First-principles data

C3H5N9O3 in P21 by r²SCAN+rVV10 shifted to the HSE06 gap → refractive index at 589 nm (at 27° from a) 1.67, refractive index at 589 nm (at 15° from c) 1.78, refractive index at 589 nm (along b) 1.82
Ca3RhCu in Pmmn by r2SCAN → plasma frequency 3.36 eV, rms Fermi velocity 5.17 ×10⁵ m/s, resistivity times mean free path 23.4 ×10⁻¹⁶ Ω m², lowest plasma frequency 2.87 eV, highest plasma frequency 3.96 eV, resistivity times mean free path along best axis 16.9 ×10⁻¹⁶ Ω m²
Cs2KGaP2 in Ibam by r²SCAN+rVV10 → formation energy -0.58 eV per atom
KGe3TaO9 in P-6c2 by r2SCAN → field gradient Vzz (K) 1.77 ×10²¹ V/m², field gradient's asymmetry (K) 0.00, quadrupole coupling size (K) 2.58 MHz, highest NQR line (K) 1.29 MHz, field gradient Vzz (Ge) 4.85 ×10²¹ V/m², field gradient's asymmetry (Ge) 0.45
Ca2AuAs in Fm-3m by r²SCAN shifted to the HSE06 gap+SOC → refractive index at long wavelengths 6.49, electronic permittivity 42.2, refractive index at 589 nm 3.22, onset of direct absorption at 1 per μm 0.21 eV, theoretical onset above band gap 0.16 eV, onset of direct absorption at 10 per μm 0.70 eV
Ba3Er2O5F2 in I4/mmm by r²SCAN shifted to the HSE06 gap → refractive index at long wavelengths 1.82, electronic permittivity 3.33, refractive index at 589 nm 1.85, birefringence at long wavelengths 0.013, birefringence at 589 nm 0.014, Abbe number 42
ScZr4 in I4/m by r2SCAN → plasma frequency 4.23 eV, rms Fermi velocity 3.28 ×10⁵ m/s, resistivity times mean free path 9.68 ×10⁻¹⁶ Ω m², lowest plasma frequency 4.21 eV, highest plasma frequency 4.28 eV, resistivity times mean free path along best axis 9.08 ×10⁻¹⁶ Ω m²
CaNbVO6 in P-31c by r²SCAN+SOC → r2SCAN gap with the coupling 2.44 eV
Ca2Zn2In in Cmmm by r2SCAN → mean Bader charge (Ca) 1.33 e, mean Bader charge (Zn) -0.74 e, mean Bader charge (In) -1.19 e
GaSn in Cmcm by r2SCAN → reflectance (450 nm) 86 %, reflectance (550 nm) 86 %, reflectance (633 nm) 83 %, reflectance (650 nm) 84 %
Zr6MoTe2 in P-62m by r2SCAN → magnetisation 0.070 T, spin polarisation at Fermi level 44 %
TlAlSiO4 in Pnma by r²SCAN shifted to the HSE06 gap → refractive index at 589 nm (along a) 1.81, refractive index at 589 nm (along b) 1.78, refractive index at 589 nm (along c) 1.79 [observed: TlAlSiO4 (phase not stated): refractive index 1.78 (at 589 nm, middle principal value), refractive index 1.755 (at 589 nm, least principal value)]
MnPd9Ga2 in P4/mmm by r2SCAN → mean Bader basin volume (Mn) 10.8 Å³, mean Bader basin volume (Pd) 15.7 Å³, mean Bader basin volume (Ga) 11.9 Å³
AgTi3Se6 in R-3 by r2SCAN → mean interband ε2 from 800 to 2500 nm 12
La2ScAg3Sn4 in P-4m2 by r2SCAN → resistivity times mean free path along worst axis 149 ×10⁻¹⁶ Ω m²
La2Au2Al in C2/m by r2SCAN → shear modulus 17.2 GPa, Young's modulus 47.8 GPa, Poisson ratio 0.39, density 9.19 g/cm³, hydrostatic bulk modulus 70.2 GPa, universal anisotropy index 1.0
tavorite-type Fe(SO4)(OH) in C2/c by r²SCAN+U → mean spins with what they induce (Fe) 5 μB
KInCl4 in Pnna by r²SCAN+rVV10 → mean Bader basin volume (K) 20.8 Å³, mean Bader basin volume (In) 16.8 Å³, mean Bader basin volume (Cl) 34.6 Å³
Na2CuMgF6 in P2_1/c by r²SCAN shifted to the HSE06 gap → refractive index at long wavelengths 1.39, electronic permittivity 1.93, refractive index at 589 nm 1.40, birefringence at long wavelengths 0.022, birefringence at 589 nm 0.023, Abbe number 97
C5H12CuIN2S in P-1 by r²SCAN+rVV10 → quadrupole coupling size (S) 35.3 MHz, highest NQR line (S) 17.8 MHz, field gradient Vzz (I) 21.6 ×10²¹ V/m², field gradient's asymmetry (I) 0.13, quadrupole coupling size (I) 360 MHz, highest NQR line (I) 107 MHz
Bi6WO12 in R-3 by r2SCAN → formation energy -1.54 eV per atom
Ti10Sb6P in P-31m by r2SCAN → volume 18.1 Å³ per atom
Ba3Mg3Zn8 in Immm by r2SCAN → unscreened plasma energy of free electrons 3.09 eV, least unscreened plasma energy over polarisations 2.58 eV, lowest plasmon 10.55 eV, plasmonic quality −ε1/ε2 at 633 nm 0.74, sunlight absorbed by an opaque piece 31 %, daylight through a 10 nm film 28 %
Ag14Mn2Se9 in P-3 by r2SCAN → theoretical band gap 0.00 eV